According to SevenNet-l3i5 (machine-learned potential), HfIn₆Ti₅ (#71) has a mean atomic volume of 19.7 Å³/atom. At the rVV10 level, Nb substituting for Bi in SrBi2O6 (P-31m) (25% Nb) shows a calculated largest energy gap near the Fermi level of 1.145 eV and a calculated electronic gap between occupied and empty levels of 1.145 eV. In the lab, undoped SrBi2O6 (P-31m) shows an optical gap of 2.0 eV (diffuse reflectance). According to r2SCAN, ordered Zr₂.₅Ti₀.₅Sn (#6) has a mean atomic volume of 21.7 Å³/atom. At the SCAN+rVV10 level, Ge substituting for Ga (12-fold site) in HfIrGa5 (P4/mmm) (5% Ge) shows an average DOS within approximately ±0.4 eV of the Fermi level of 0.342 states/eV per atom. At the r2SCAN level, a substitutional indium impurity at the gold site in AuCu₂Zn (#139) (1 of 8 replaced) shows an average DOS within approximately ±0.4 eV of the Fermi level of 0.286 states/eV per atom. According to HSE06, Pt substituting for Ru in Sc4RuAg (P4/mmm) (1 in 4) has a ΔE_sub of -0.69 eV. At the HSE06 level, a substitutional lead impurity at the bismuth site in AlBi₂O₆Sc (#14) (1 of 8 replaced) shows a calculated largest energy gap near the Fermi level of 2.574 eV, a calculated electronic gap between occupied and empty levels of 0.931 eV, a total magnetic moment per cell of 1 μ_B and a maximum local spin moment of 0.187 μ_B. At the r2SCAN level, neutral antisite tungsten on the beryllium sublattice (site 2 of 2) in hexagonal Laves phase Be₂W (Be-rich environment, 36 atoms per supercell) shows a defect formation energy of 4.81 eV. At the HSE12 level, the (001) surface of rutile magnesium fluoride (#136) (13.8 Å thick film) shows an ionization energy of 9.85 eV. At the r2SCAN+SOC level, C₄NZr₈ (#166) shows a calculated bandgap energy of 0.00 eV. At the r2SCAN level, Al₃CuRh (#156) shows a calculated bandgap energy of 0.00 eV. According to r2SCAN, a neutral aluminum vacancy defect in AlS₃Y₄ (#65) (32-atom simulation cell, with respect to the elemental phases) has a defect formation energy of 0.72 eV.